At the r²SCAN+SOC level, the AgTlI<sub>2</sub> (100) surface (space group I4/mcm, no. 140) (4.1 Å thick) (remark: doubtful: it includes the strain energy of another functional's geometry) shows a surface energy of 0.14 J/m2.